{"formula": "reaction Ti(N(CH3)2)2Cl2* → Ti(CH3NCH2)(N(CH3)2)Cl2* + H* on Si-terminated C54-TiSi2(111) precovered with 8.8 Si per nm²", "case": "surface cell area 1.36 nm²", "xc": "harmonic transition-state theory on RPBE//rev-vdW-DF2", "remark": "may be too fast, as any rise to the separated fragments isn't counted", "common logarithm of the reaction probability per molecule striking the surface from the gas at 300 °C": -18.5}
{"formula": "reaction Ru(chd)(CO)3* → Ru(CO)3* + chd* on Ru(10-15) precovered with 5.9 O per nm²", "case": "1.69 nm² cell, chd: 1,3-cyclohexadiene", "xc": "harmonic transition-state theory on RPBE//rev-vdW-DF2", "remark": "the barrier may be far too high, as the path may not begin at the reactant's lowest pose; the layer rearranges into a higher form than its reference, and a lower one may exist; the search may have missed a lower arrangement of the layer; DFT didn't follow the whole path; may be too fast, as any rise to the separated fragments isn't counted", "common logarithm of the reaction probability per surface collision from the gas phase at 300 °C, layer blocking not included": -19.2}
{"formula": "reaction Ir(cod)(Cp)* → Ir(cod)* + (Cp)* on Ir(211) precovered with 7.7 NH per nm²", "case": "1.82 nm² cell, cod: 1,5-cyclooctadiene", "xc": "harmonic transition-state theory on RPBE//rev-vdW-DF2", "remark": "a lower path may have been missed; DFT didn't follow the whole path; may be too fast, as any rise to the separated fragments isn't counted", "common logarithm of the reaction probability per surface collision from the gas phase at 300 °C, layer blocking not included": -35.7}
{"formula": "the reaction Rh(CH2CHCHCH2)(Cp)* → Rh(cyclo[CCHCHCHCH])(CH2CHCHCH2)* + H* on Rh(111) precovered with 12.7 H per nm²", "case": "1.57 nm² cell", "xc": "harmonic transition-state theory on rev-vdW-DF2", "remark": "this method missed its lab check on clean surfaces' barriers; the barrier may be too high, as the path starts above the reactants' lowest state; may be too fast, as any rise to the separated fragments isn't counted", "common logarithm of the reaction probability per surface collision from the gas phase at 300 °C, layer blocking not included": 0.0}